DFT results

transition-state theory on optB88-vdW//r2SCAN+rVV10 (no better than guessing on published processes) predicts that the initial uptake of MoCl5 after the inhibitor C6H6 (100 Pa; a layer with a one-molecule gap in each cell wherever it stays) on Mo(110) (bare) against a-Si3N4 terminated by NH2 at 4.3 per nm² and NH at 4.3 per nm² (precursor pressure of 10 Pa) (remark: r2SCAN+rVV10 missed its lab check on sticking probabilities; first steps on ideal surfaces, not a film's selectivity; one patch of a glass that a learned potential made; the slab has a lower form; this approach missed its lab check on selectivity; uptake on Mo(110) may be too high; uptake on Si3N4 may be too high) has a log10(R_Mo(110)/R_Si3N4) for uptake at 250 °C of 0.0, a log10(R_Mo(110)/R_Si3N4) for uptake at 400 °C of 0.0 and a log10(R_Mo(110)/R_Si3N4) for uptake at 550 °C of 0.4.